Simulation summary

Crystal  Case  Theory  Remark  A_iso(⁷⁵As) [MHz]  b(⁷⁵As) (anisotropic hf term, A∥ = a + 2b) [MHz]
gallium(III) arsenide  Ag on the Ga site, charge -1, spin 1/2, about C1 symmetry, nucleus: As with 3 Ga at 2.40 to 2.44 Å and 1 Ag at 2.51 Å, 4.06 Å from the atom with the most spin  HSE06 hybrid DFT  sensitive to the k-mesh; the isotropic part lacks core polarization; in a test radical the isotropic part was over 25% off the all-electron value  54.1  34.3